Computed values

[harmonic transition-state theory on RPBE//rev-vdW-DF2] CH3OH* dissociation to CH2OH* + H* on C2H5/Ru(10-15) with 5.9 C2H5 species/nm², periodic surface cell of 1.35 square nanometres (remark: the layer has a lower arrangement that the search missed; the barrier may be too high, as the path starts above the reactants' lowest state; the layer rearranges into a higher form than its reference, and a lower one may exist; the search may have missed a lower arrangement of the layer): log10 of the reactive sticking probability at 300 °C, assuming no blocking by the layer = -22.6